Computed values

According to phonons alone in r²SCAN, at 300 K, InTi2B2 [P-6m2] has a mean free path of electrons at 300 K in r2SCAN of 15.1 nm. According to phonons alone in r²SCAN, at 300 K, LiRu2Ir [P3m1] has a mean free path of electrons at 300 K in r2SCAN of 8.6 nm. At the phonons alone in r²SCAN, at 300 K level, LuScRh2 [Fm-3m] shows a mean free path of electrons at 300 K in r2SCAN of 46.4 nm. At the phonons alone in r²SCAN, at 300 K level, Y2CaSbPo2 [P-3m1] shows a mean free path of electrons at 300 K in r2SCAN of 11.1 nm. At the phonons alone in r²SCAN, at 300 K level, CoLaBN [P4/nmm] shows a mean free path of electrons at 300 K in r2SCAN of 12.0 nm. At the phonons alone in r²SCAN, at 300 K level, Sc3CBi [Pm-3m] shows a mean free path of electrons at 300 K in r2SCAN of 3.7 nm. At the phonons alone in r²SCAN, at 300 K level, B11 ZrAg [P4/nmm] shows a mean free path of electrons at 300 K in r2SCAN of 8.6 nm. According to phonons alone in r²SCAN, at 300 K, ScSiH [Cmcm] has a mean free path of electrons at 300 K in r2SCAN of 13.8 nm. According to phonons alone in r²SCAN, at 300 K, Al5NiCoLa [Imm2] has a mean free path of electrons at 300 K in r2SCAN of 11.1 nm. At the phonons alone in r²SCAN, at 300 K level, Ti2ZnAl3 [Cmmm] shows a mean free path of electrons at 300 K in r2SCAN of 9.3 nm. At the phonons alone in r²SCAN, at 300 K level, Cd5Ba [P6/mmm] shows a mean free path of electrons at 300 K in r2SCAN of 7.2 nm. According to phonons alone in r²SCAN, at 300 K, LiCa3N [Pm-3m] has a mean free path of electrons at 300 K in r2SCAN of 9.2 nm. According to phonons alone in r²SCAN, at 300 K, BiPbAu [P4/nmm] has a mean free path of electrons at 300 K in r2SCAN of 7.0 nm. At the phonons alone in r²SCAN, at 300 K level, InCdNi3S2 [R-3m] shows a mean free path of electrons at 300 K in r2SCAN of 11.6 nm. According to phonons alone in r²SCAN, at 300 K, TaCaB4 [P6/mmm] has a mean free path of electrons at 300 K in r2SCAN of 8.3 nm. At the phonons alone in r²SCAN, at 300 K level, Cu4KSe3 [P4/mmm] shows a mean free path of electrons at 300 K in r2SCAN of 4.3 nm. According to phonons alone in r²SCAN, at 300 K, Sn2PdCa [Cmcm] has a mean free path of electrons at 300 K in r2SCAN of 9.8 nm. At the phonons alone in r²SCAN, at 300 K level, Ca2Pd2Au [Immm] shows a mean free path of electrons at 300 K in r2SCAN of 19.0 nm. According to phonons alone in r²SCAN, at 300 K, Os2BaP2 [I4/mmm] has a mean free path of electrons at 300 K in r2SCAN of 8.5 nm. According to phonons alone in r²SCAN, at 300 K, Al2Ga2Na [I4/mmm] has a mean free path of electrons at 300 K in r2SCAN of 23.8 nm. According to phonons alone in r²SCAN, at 300 K, FeSi-type ZrSb has a mean free path of electrons at 300 K in r2SCAN of 8.4 nm. At the phonons alone in r²SCAN, at 300 K level, RhNiBa2N2 [Pmmm] shows a mean free path of electrons at 300 K in r2SCAN of 18.8 nm. According to phonons alone in r²SCAN, at 300 K, InPd3H [Pm-3m] has a mean free path of electrons at 300 K in r2SCAN of 27.2 nm. At the phonons alone in r²SCAN, at 300 K level, AlYbSi [Cmcm] shows a mean free path of electrons at 300 K in r2SCAN of 8.1 nm. At the phonons alone in r²SCAN, at 300 K level, NiSrAsH2 [P-6m2] shows a mean free path of electrons at 300 K in r2SCAN of 8.4 nm. At the phonons alone in r²SCAN, at 300 K level, RbK3BH4 [P-4m2] shows a mean free path of electrons at 300 K in r2SCAN of 25.8 nm. At the phonons alone in r²SCAN, at 300 K level, IrLaSiH [P4/nmm] shows a mean free path of electrons at 300 K in r2SCAN of 5.2 nm. At the phonons alone in r²SCAN, at 300 K level, Sc3B4S [P-6m2] shows a mean free path of electrons at 300 K in r2SCAN of 9.8 nm. At the phonons alone in r²SCAN, at 300 K level, Ag2Ba [P6/mmm] shows a mean free path of electrons at 300 K in r2SCAN of 16.7 nm. According to phonons alone in r²SCAN, at 300 K, TiMg2B6 [P6/mmm] has a mean free path of electrons at 300 K in r2SCAN of 16.2 nm. At the phonons alone in r²SCAN, at 300 K level, AuPd [I41/amd] shows a mean free path of electrons at 300 K in r2SCAN of 55.8 nm. At the phonons alone in r²SCAN, at 300 K level, PdBaSb [P-6m2] shows a mean free path of electrons at 300 K in r2SCAN of 6.6 nm.